Calculated properties

- Cu4Zn3Al2 (P-3m1): r2SCAN meta-GGA bare conduction-electron plasma energy E_p 8.06 eV, minimum principal-axis bare plasma energy ħω_p,min 7.55 eV, ħω of the lowest plasmon 15.10 eV, solar absorptance of an opaque sample 31 %, T_lum (film thickness 10 nm) 13 %, spectral extent of optical hyperbolicity 0.00 eV
- TeSe (Fm3̄m): r2SCAN+rVV10 Fermi-level DOS projected onto Te 5s orbitals (per eV per Te atom) 0.025, Fermi-level DOS projected onto Te 5p orbitals (per eV per Te atom) 0.56, Fermi-level DOS projected onto Se 4p orbitals (per eV per Se atom) 0.39
- NbV₅Ru₆ (Cmmm): r2SCAN meta-GGA mean Bader charge on niobium atoms 1.18 e, mean Bader charge on vanadium atoms 1.11 e, mean Bader charge on ruthenium atoms -1.12 e
- MgHf2Rh4Sn (R-3m): r2SCAN meta-GGA mean Bader charge on magnesium atoms 1.59 e, mean Bader charge on hafnium atoms 1.70 e, mean Bader charge on rhodium atoms -1.33 e, mean Bader charge on tin atoms 0.35 e